First-principles data

Q: What does rVV10 give for ZnSbI (space group Cmcm) (remark: doubtful: the gap is so narrow that the bands may be crossed or inverted)?
A: The calculated min. direct gap is 0.142 eV.

Task: estimate the HSE result for BeCdSe2 (space group I-42d, No. 122).
Answer: calculated min. direct gap 2.813 eV

Task: estimate the HSE06@PBE result for an atomically thin sheet of InGaS2 (space group P6_3mc, No. 186) (2 layers).
Answer: calculated min. direct gap 2.313 eV

Task: estimate the HISS+SOC result for a (100)-oriented surface of KGeNO (space group Pca2_1, No. 29) (5.7 Å film).
Answer: calculated min. direct gap 4.053 eV